CaC4O4 (calcium squarate) (I41/amd, #141) by HSE06 => electronic dielectric constant 2.67, refractive index (RI) 1.63, refractive index anisotropy (Δn) 0.308, reflectance in the transparent region below the gap 0.058, high-frequency polarizability α_∞ 10.4 Å³ per formula unit
Gd3AlO6 (Cmc21, #36), at 600 K by r²SCAN => lattice component of thermal conductivity (κ_l) 2.6 W/(m K), lattice contribution to thermal conductivity in the isotopically pure limit 2.6 W/(m K), lattice thermal conductivity of a polycrystal with 100 nm grains 2.0 W/(m K), phononic thermal diffusivity 0.90 mm²/s, isochoric heat capacity Cv 2.83 MJ/(m³ K), heat-capacity-weighted mean anharmonic linewidth relative to frequency (%) 4.3